Computed values

Task: estimate the transition-state theory on ωB97M-V//r2SCAN+rVV10 result for the reaction Ru(C6H6)(chd) → Ru(C6H6)* + chd (Ru(C6H6)(chd) = (benzene)(1,3-cyclohexadiene)ruthenium) at a full inhibitor layer of bis(dimethylamino)dimethylsilane (bound by SiMe2(NMe2)2 + H* → SiC4H12N* + C2H7N; 2.1 per nm²) on amorphous SiO2 with 4.1 OH per nm² (1.45 nm² cell, gas at 10 Pa) (remark: not checked against measurements; from a constrained structure, not a true saddle; includes a rearrangement of the surface; one patch of a glass that a learned potential made; the constraint may raise the top; the products lie above the transition state; the slab has a lower form; with estimated vibrations).
Answer: log10 of the site-normalised net rate (s⁻¹) at 150 °C, parallel reactions not considered -34.4, log10 of the site-normalised net rate (s⁻¹) at 250 °C, parallel reactions not considered -27.1 and log10 of the site-normalised net rate (s⁻¹) at 350 °C, parallel reactions not considered -22.3

Q: What does transition-state theory on rev-vdW-DF2//r2SCAN+rVV10 give for the reaction N-H* + Hf(MeCp)2Me2 → N-Hf(MeCp)2Me* + CH4 (Hf(MeCp)2Me2 = dimethylbis(methylcyclopentadienyl)hafnium) at a full inhibitor layer of acetic acid (bound by AcOH + NH2* → C2H3O2* + NH3; 4.3 per nm²), less one molecule per cell, on amorphous Si$_{3}$N$_{4}$, surface groups: 4.3 NH$_{2}$/nm² + 4.3 NH/nm² (1.16 nm² cell, gas at 10 Pa) (remark: not checked against measurements; crowded by its periodic images; its edge-sharing tetrahedra may be unusually reactive; one patch of a glass that a learned potential made; the slab has a lower form; with estimated vibrations)?
A: The log10 of the site-normalised net rate (s⁻¹) at 150 °C, parallel reactions not considered is -15.2, the log10 of the site-normalised net rate (s⁻¹) at 250 °C, parallel reactions not considered is -12.8 and the log10 of the site-normalised net rate (s⁻¹) at 350 °C, parallel reactions not considered is -11.2.